Q: What does HSE06+D3(BJ) give for Ta2TiPt2Se10 (#8) (remark: doubtful: it includes the strain energy of another functional's geometry)?
A: The enthalpy of formation is -0.75 eV atom⁻¹.

Task: estimate the GGA-PBEsol result for a film with its surfaces parallel to the (001) planes of Nb2Co7 (about 12 Å thick, with Ru for the outermost Co).
Answer: near-Fermi-level density of states (DOS, window half-width ≈ 0.2 eV) 1.235 states/eV per atom, spin polarization ratio near the Fermi energy -21.46 % and largest single-site spin moment (m_max) 0.901 μB

Q: What does PET-OMat-S (machine-learned potential) give for La2PdGa (#123)?
A: The V/N is 26.0 A^3/atom.

Task: estimate the r²SCAN result for the Ru2Ir3Co2(100) surface (#12) (13.0 Å film).
Answer: total magnetic moment per atom 0.59 Bohr magnetons per atom

Q: What does GGA-PBEsol give for PtBrCl2 (#15)?
A: The average electron effective mass is 0.55 m₀.

Task: estimate the HSE result for a substitutional bismuth impurity at the tin site in MgSc6SnN8 (#111) (1 in 4) (remark: doubtful: it includes the strain energy of another functional's geometry).
Answer: substitution energy 2.62 eV

Q: What does r²SCAN+rVV10 give for ordered W0.75Mo0.25STe (#8)?
A: The average interlayer distance d is 7.002 Å.

Task: estimate the r²SCAN+D3(BJ)+SOC result for ordered TiAuAl0.5In0.5 (#38).
Answer: TiAuAl–TiAuIn mixing energy (P63/mmc endmembers as reference) 26.98 meV per atom

Task: estimate the LDA+SOC result for LaYPo2 (#123) (remark: doubtful: it includes the strain energy of another functional's geometry).
Answer: LaPo–YPo mixing energy (Fm-3m endmembers as reference) 25.77 meV per atom

Task: estimate the HSE result for the CdSe(001) surface (#136) (10.8 Å film).
Answer: surface energy 0.33 J/m2

Task: estimate the WC result for SnPtGe (#216).
Answer: near-Fermi-level density of states (DOS, window half-width ≈ 0.4 eV) 0.421 states/eV per atom

Q: What does vdW-DF3-opt1 give for Pd7Au3Zn2 (#69)?
A: The near-Fermi-level density of states (DOS, window half-width ≈ 0.4 eV) is 0.749 states/eV per atom.